First-principles data

| compound | symmetry | theory | optical absorption per unit volume of a small spherical particle in water between 400 and 700 nm [μm²/μm³] | optical absorption per unit volume of a small spherical particle in water between 700 and 1350 nm [μm²/μm³] |
|---|---|---|---|---|
| Ca2CoCuN | P4/mmm | DFT (r2SCAN) | 22 | 8.7 |
| KCuTeSe3 | P21/m | r2SCAN+rVV10 | 9.5 | 2.0 |
| Au4Ba3Sn4 | Immm | DFT (r2SCAN) | 26 | 6.7 |
| Sr2Ga3Al4Ge | P-4m2 | DFT (r2SCAN) | 10 | 4.8 |
| CoCuGe2Y | I-4m2 | DFT (r2SCAN) | 16 | 6.0 |
| PdRhTi2 | P4/mmm | DFT (r2SCAN) | 14 | 5.0 |
| AuCuGaTi | F-43m | DFT (r2SCAN) | 14 | 5.8 |
| LaRu2Si2Y | P4mm | DFT (r2SCAN) | 16 | 6.0 |